Simulation summary

- ordered Hf₀.₅Ti₀.₅O₂ [P2₁/m, no. 11]: DFT-PBEsol mean distance from Hf to its 5 nearest neighbours 2.011 Å